DFT results

PdSn4 in Ccce, (001) surface, 9.6 Å film | r²SCAN (remark: doubtful: it includes the strain energy of another functional's geometry) | surface formation energy: 0.7 J/m^2
Al$_{3}$Rh in No. 123, (110)-oriented surface, 6.0 Å slab | DFT-LDA (remark: doubtful: it includes the strain energy of another functional's geometry) | surface formation energy: 1.7 J/m^2
ordered Ga$_{0.5}$Al$_{0.5}$P in No. 156, (11$\bar{2}$0)-oriented surface, 5.8 Å slab | PET-MAD-S 1.6+D3(BJ) (machine-learned potential) | surface formation energy: 1.1 J/m^2
Zn$_{2}$HgS$_{2}$Se in No. 44, (100)-oriented surface, 7.9 Å slab | PET-OMAD-S (machine-learned potential) | surface formation energy: 0.3 J/m^2
trigonal Te in P3121, (0001) surface, 4.0 Å film | MACE-MPA-0 (machine-learned potential) (remark: doubtful) | surface formation energy: 0.3 J/m^2
Al$_{3}$Ni$_{2}$Ru in No. 65, (100)-oriented surface, 8.1 Å slab | GGA-PBEsol | surface formation energy: 2.1 J/m^2
strontium hydride in No. 225, (111)-oriented surface, 10.2 Å slab | GGA-PBE | surface formation energy: 0.3 J/m^2
Ag$_{2}$Pt$_{3}$ in No. 12, (001)-oriented surface, 13.5 Å slab | EAM (force field) | surface formation energy: 1.5 J/m^2
Cu$_{5}$Ni in No. 12, (100)-oriented surface, 6.1 Å slab | EAM (force field) | surface formation energy: 1.5 J/m^2
CuSnAs2 in I-42d, (110) surface, 8.2 Å film | GGA-PBE | surface formation energy: 0.6 J/m^2
NiCo$_{2}$Si$_{6}$ in No. 164, (11$\bar{2}$0)-oriented surface, 7.5 Å slab | PET-OMat-S (machine-learned potential) | surface formation energy: 1.5 J/m^2
tantalum pentoxide in No. 65, (010)-oriented surface, 19.7 Å slab | RPBE | surface formation energy: 0.5 J/m^2